{"compound": "tetragonal Ca4P2O(001) covered by orthorhombic TiSi(210)", "method": "r2SCAN+rVV10", "remark": "this method failed a lab check: work of separation", "work of separation [J/m²]": 1.09}